DFT results

According to r2SCAN meta-GGA, the trigonal CuPd₃Mg₂(0001) surface (P3̄m1) (a half layer of Pd termination above Mg) has a surface energy γ of 1.45 J/m². According to r2SCAN meta-GGA, the cubic Sn₄Ir₄Sr₃(110) surface (I4̄3m) (a half layer of Sr termination above Sn) has a surface energy γ of 1.12 J/m². According to r2SCAN meta-GGA, the hexagonal SnRhTm(101̄0) surface (P6̄2m) (a half layer of SnRhTm termination above Sn) has a surface energy γ of 1.45 J/m². According to r2SCAN meta-GGA, the (201) surface of calcium ferrite-type MgAl2O4 (Pnma) (ending in Al over O) has a surface energy γ of 1.56 J/m². Measurements on MgAl2O4 (spinel, Fd-3m) find a mean surface energy of 1.8 J/m² (surface enthalpy, average over faces, derived indirectly, oxide melt solution calorimetry). At the r2SCAN+U+rVV10 level, the (100) surface of Cs2MnBr4 (Pnma) (ending in Cs over Br and Cs) shows a surface energy γ of 0.25 J/m². According to r2SCAN+rVV10, the monoclinic Ag₃RbTe₂(010) surface (C2/m) (Ag3RbTe2 termination above Ag3RbTe2) has a surface energy γ of 0.49 J/m². At the r2SCAN meta-GGA level, the orthorhombic CaBa₃Si₂(011) surface (Ibam) (Si termination above Ba) shows a surface energy γ of 0.55 J/m². According to r2SCAN+U, the monoclinic Na₂MnS₂O₈(111̄) surface (C2/c) (a half layer of O termination above MnO₃) has a surface energy γ of 0.48 J/m².